{"compound": "Nb₂O₃", "space_group": "C2/c", "method": "SevenNet-l3i5 (machine-learned potential)", "ΔHf [eV/atom]": -2.2}
{"compound": "Ba2RhCu2", "space_group": "R-3m", "method": "HSE06", "density of states within about 0.4 eV of the Fermi energy [states/eV per atom]": 0.576}
{"compound": "Mn₂PtPd", "space_group": "Pmmm", "system": "(110) surface plane, 4.4 Å film", "method": "PBEsol+DMFT", "remark": "not the ground state", "highest long-lived on-site d-electron moment in the paramagnetic (PM) phase [μ_B]": 4.126, "largest unscreened (instantaneous) d-shell local moment [μ_B]": 4.197}
{"compound": "monoclinic V₆C₅", "space_group": "C2/m", "system": "(110) surface plane, 8.4 Å film", "method": "r2SCAN", "electron work function [eV]": 3.4}
{"compound": "MnFe₂Ni₃", "space_group": "Amm2", "system": "(010) surface plane, 3.4 Å film", "method": "PBEsol", "surface energy per unit area [J/m2]": 2.5}
{"compound": "NbMoS₂Se₂", "space_group": "Cm", "method": "HSEsol", "calculated bandgap energy [eV]": 0.0}
{"compound": "Mo₃W₃Si₂", "space_group": "R32", "method": "LDA", "density of states within about 0.4 eV of the Fermi energy [states/eV per atom]": 0.464}
{"compound": "AuCuIn", "space_group": "I4mm", "system": "(100) surface, 8.5 Å film", "method": "SevenNet-l3i5 (machine-learned potential)", "surface energy per unit area [J/m2]": 0.8}
{"compound": "HfRu2Ge", "space_group": "Fm-3m", "system": "(110) surface, 6.6 Å film", "method": "r2SCAN", "remark": "doubtful", "density of states within about 0.2 eV of the Fermi energy [states/eV per atom]": 0.674}
{"compound": "Ca₂MnO₄", "space_group": "Pbam", "system": "(010) surface plane, 4.6 Å film", "method": "r²SCAN+rVV10", "largest local magnetic moment (spin contribution) [μ_B]": 2.688}
{"compound": "NiPSe₃", "space_group": "R3̄", "system": "2D slab, 1 layer", "method": "TM", "remark": "not the ground state", "CBM depth below vacuum [eV]": 4.8}
{"compound": "cubic K₂GeF₆", "system": "(110) surface plane, 8.7 Å film", "method": "SevenNet-l3i5 (machine-learned potential)", "surface energy per unit area [J/m2]": 0.2}
{"compound": "Y₂O₂BrI", "space_group": "P4mm", "system": "Se_{Br} center, 1 in 4", "method": "LDA", "net μ_spin per cell [μ_B]": 0.998}
{"compound": "WSTe", "space_group": "Pm", "method": "HSE06+D3", "V/N [Å³ per atom]": 22}
{"compound": "Ba₃LaFe₂O₉", "space_group": "P3̄m1", "method": "r2SCAN", "density of states within about 0.4 eV of the Fermi energy [states/eV per atom]": 0.147, "spin polarization near the Fermi level [%]": 86.79, "largest local magnetic moment (spin contribution) [μ_B]": 2.989}
{"compound": "Sr2SI2", "space_group": "C2/m", "method": "HSE06+D3", "V/N [Å³ per atom]": 38}